Calculated properties

orthorhombic SnGeO<sub>4</sub> [Pmn2<sub>1</sub>], Bi dopant on a Sn site, 1 in 4 / PBEsol (remark: doubtful) / net spin magnetisation per cell: 0.120 Bohr magnetons / maximum local spin moment: 0.023 Bohr magnetons
orthorhombic CuIrAl [Pmmm] / PBE / DOS near E<sub>F</sub> (about ±0.4 eV): 0.346 states/eV per atom
hexagonal Ta<sub>5</sub>Si<sub>3</sub>, Sc dopant on a Ta site (8-fold site), 1 in 20 / PBEsol / substitution energy: 0.2 eV
orthorhombic LaSO(110) slab [Cmce], 5.4 Å film / SevenNet-l3i5 (machine-learned potential) / surface energy γ: 0.8 J m⁻²
MgSiO<sub>3</sub>, thin (100)-oriented layer, about 12 Å thick (on the ordered crystal's own axes), with Se for the outermost O / r2SCAN+D3(BJ) / calculated band gap: 1.2 eV
orthorhombic TaWGe<sub>2</sub>Si<sub>2</sub> [Amm2] / PBE (remark: doubtful: it includes the strain energy of another functional's geometry) / E<sub>form</sub>: -0.2 eV per atom
tetragonal Ba<sub>2</sub>Mg(101) slab [I4/mcm], 11.2 Å film / PBEsol / DOS near E<sub>F</sub> (about ±0.2 eV): 1.557 states/eV per atom
monoclinic CoNiGeSi(010) slab [P2<sub>1</sub>/m], 4.9 Å film / PBEsol / surface energy γ: 2.0 J m⁻²